Simulation summary

Crystal & Space group & Case & Functional & Remark & Result \\
\hline
SSeTe₈Zn₁₀ & C222 & - & DFT-PBEsol & - & electron band mass 0.09 m_0 \\
HgZn$_4$S$_3$Se$_2$ & I$\bar{4}$m2 & - & DFT (r2SCAN) & - & formation energy from the elements -0.78 eV/atom \\
Nb$_3$CoBi & P2$_1$/m & - & SG4 & - & mean atomic volume 18.1 Å³ per atom \\
LuNi$_4$Ga$_2$Al & R$\bar{3}$m & biaxially strained by +0.5% in the (10$\bar{1}$0) plane & WC & - & calculated band-gap energy 0.00 eV \\
Hf$_3$Sn & Pm$\bar{3}$m & - & hybrid DFT (HSE06) & - & formation energy from the elements -0.25 eV/atom \\
Y2ZnIn & Fm-3m & - & BEEF-vdW & - & formation energy from the elements -0.43 eV/atom \\
BaSc$_2$FeO$_6$ & R$\bar{3}$ & - & hybrid DFT (HSE06) & - & mean atomic volume 13.2 Å³ per atom \\
ScIr2Ga4 & R-3m & - & optPBE-vdW & - & formation energy from the elements -0.60 eV/atom \\
LaRuC$_2$ & Cmcm & +4.5% shear deformation between [001] and [100] & DFT (r2SCAN) & - & electronic DOS in a window of about ±0.2 eV centered on the Fermi energy 0.486 states/eV per atom; ΔE vs. the undeformed cell 10.22 meV/atom; τ 5.019 GPa \\
C₁₂H₈Br₂AuN₄ & P1̄, triclinic & - & PBEsol+D3 & doubtful: the average over energy may be far from the value at the Fermi level itself, and can even change the other way & electronic DOS in a window of about ±0.4 eV centered on the Fermi energy 0.105 states/eV per atom \\
LiZn$_2$AlSe$_4$ & I$\bar{4}$ & - & DFT-PBEsol & - & elastic constant C$_{33}$ 73.24 GPa; elastic constant C$_{44}$ 29.91 GPa; polycrystalline Poisson's ratio ν (Hill average) 0.310; polycrystalline P-wave velocity 4.321 km s⁻¹; transverse sound velocity v$_t$ of the polycrystalline aggregate 2.268 km s⁻¹; Debye temperature from elastic wave velocities 267.8 K \\
C$_{16}$H$_{28}$CuN$_2$O$_2$ & C2/c & biaxially strained by -0.75% in the (100) plane & rVV10 & - & max. atomic spin moment m$_s$ 0.539 Bohr magnetons; ΔE vs. the undeformed cell -0.105 meV/atom; half-trace of the in-plane stress tensor (compression negative) -0.115 GPa \\